{"compound": "Bi2SnInCu2Pd2", "space_group": "P3m1, trigonal", "system": "periodic 2/2 multilayer", "method": "DFT-r2SCAN", "density of states within about 0.4 eV of the Fermi level [states/eV per atom]": 0.364}